Calculated properties

Formula; Space group; Functional; Theoretical band gap [eV]
triclinic Hg₂SiSeS₃; P1; DD-r²SCANH; 2.18
hexagonal La₃PdAl₃Si₂; P6̄2m; hybrid DFT (HSE06); 0.00